ErCl3 [C2/m] by r2SCAN+rVV10 -> volume 29 Å³/atom
bastnäsite (Ce(CO$_3$)F) by r2SCAN+U -> elastic constant (C11) 173 GPa, elastic constant (C12) 85.4 GPa, elastic constant (C13) 55.9 GPa, elastic constant (C33) 266 GPa, elastic constant (C44) 36.0 GPa
La-Ag-Ga compound LaAgGa$_6$ [P4/mmm, tetragonal] by r²SCAN -> formation energy -0.4 eV/atom
magnesium germanide Mg$_2$Ge [Pnma, orthorhombic] by r²SCAN -> colour CIELAB (L*) 80, colour CIELAB (a*) 0.00, colour CIELAB (b*) -4, colour CIELAB (C*) 4
SrPuH$_2$Cl$_8$ [C2/m, monoclinic] by r2SCAN+rVV10 -> band centre from the valence band top (filled shells, Cl 3p) -1.93 eV
lithium molybdenum chloride LiMo$_6$Cl$_{13}$ [P$\bar{1}$, triclinic] by r2SCAN+U -> electron density of states mass 22 m_e, effective density of conduction states at 300 K 2.6e+21 per cm³, distance to the next conduction band 0.02 eV, hole mass 24 m_e, hole density of states mass 14 m_e, effective density of valence states at 300 K 1.4e+21 per cm³
holmium bromide HoBr$_3$ [C2/m, monoclinic] by r2SCAN+rVV10 shifted to the HSE06 gap (remark: 4f levels left out) -> onset of direct absorption at 1 per μm 5.28 eV, calculated onset above band gap 0.40 eV, onset of direct absorption at 10 per μm 5.49 eV, direct absorption at 589 nm 0.00 per μm, efficiency of an ideal solar cell 0.5 μm thick by direct absorption 0.0 %
Zr2Pd9Te [P4/mmm] by r²SCAN -> plasma frequency 3.18 eV, rms Fermi velocity 3.47 ×10⁵ m/s, resistivity times mean free path 20.8 ×10⁻¹⁶ Ω m², lowest plasma frequency 2.00 eV, highest plasma frequency 3.62 eV, resistivity times mean free path along best axis 16.3 ×10⁻¹⁶ Ω m²